Q: What does MS-PBEl give for AgSnTa₆ [Pm3̄]?
A: The volume is 17.9 Å³ per atom.

Q: What does HSE06 give for Se₂TeZn₃ [Imm2] (+3% biaxial strain in the (001) plane)?
A: The computed smallest direct gap is 2.026 eV.

Task: estimate the optB88-vdW+U result for infinite-layer CaCuO₂.
Answer: volume 11.8 Å³ per atom

Q: What does PBEsol give for Fe₅Hf [P2/m] (remark: doubtful: it relaxed to a cell whose proportions differ from the given one's by over 8%)?
A: The density of states within about 0.4 eV of the Fermi level is 0.772 states/eV per atom, the spin polarisation near the Fermi level is -4.53 %, the highest zone-centre vibration of the computed cell is 298.4 cm⁻¹ and the largest spin moment on one atom is 2.269 μB.